Formula, Space group, Method, Formation energy referenced to the P4/mmm phases of Co2ZnGe and Co2LiGe [meV atom⁻¹]
Co4Ge2LiZn, P4/mmm, PET-OMat-S (machine-learned potential), -39.76